Calculated properties

amorphous Ga-Zn oxide (Ga:Zn = 1:5), Zn atom (bonded to 3 O; to 4 O without the defect; 2.69 Å from the defect) at an O vacancy (charge +2; the missing O was bonded to 1 Ga and 3 Zn; nearest metals Zn at 2.3 Å, Zn at 2.4 Å, Ga at 2.7 Å, Zn at 2.7 Å and Zn at 3.2 Å) by LAK on r2SCAN geometries (remark: such values missed their lab check; a learned potential made the glass) → electric quadrupole interaction constant C_Q(⁶⁷Zn) 52.1 MHz
the gas-phase dissociation SeHCl → SeCl + H by r2SCAN-D4//ωB97X-D3(BJ) (remark: not checked against measurements) → energy required to break the bond at T = 0 K 2.94 eV